* ZrTiN<sub>2</sub> in R-3m, under biaxial strain of +1.6% in the (0001) plane, other dimensions fixed: SevenNet-l3i5 (machine-learned potential) strain energy E<sub>s</sub> 9.900 meV per atom, mean in-plane stress σ<sub>∥</sub> (positive = tensile) 8.765 GPa
* SnCdTe2 in R-3m, +1.12% shear strain between [0001] and [11-20]: PET-OMat-S (machine-learned potential) strain energy E<sub>s</sub> 0.194 meV per atom, tangential stress 0.186 GPa
* SrHfCu8Ge2 in Cmmm, -2.4% biaxial strain in the (010) plane, other dimensions held: PET-OMAD-S (machine-learned potential) strain energy E<sub>s</sub> 15.56 meV per atom, mean in-plane stress σ<sub>∥</sub> (positive = tensile) -7.709 GPa
* AlSc<sub>4</sub>N<sub>5</sub> in R-3m, +2% biaxial strain parallel to (0001): PBE strain energy E<sub>s</sub> 12.85 meV per atom, mean in-plane stress σ<sub>∥</sub> (positive = tensile) 9.150 GPa